Calculated properties

Mg-decorated Σ3(112)/[1-10] STGB in fcc-Ir, solute coverage of 1.38 nm⁻² by RPBE (remark: the same calculation in r2SCAN missed its lab check) -> ΔE_seg of the lowest-energy segregation site vs. the most stable bulk Ir site (negative = favourable) -0.08 eV
h-BN (P63/mmc), complex of the hydrogen interstitial and a nitrogen antisite on the boron site, at the measured lattice, charge -2, spin 1/2, about C1 symmetry, nucleus: B with 4 N at 1.53 to 1.56 Å, 1.56 Å from the atom with the most spin by hybrid DFT (HSE06) (remark: in a test radical the isotropic part was over 25% off the all-electron value) -> isotropic hyperfine parameter a for ¹¹B -12.7 MHz, ¹¹B anisotropic hyperfine constant b (A∥ = a + 2b) 1.99 MHz